## CaFe3Si2O8(OH) in Pnma
r2SCAN+U results
VB1–VB2 splitting in the spin channel of the VBM: 0.00 eV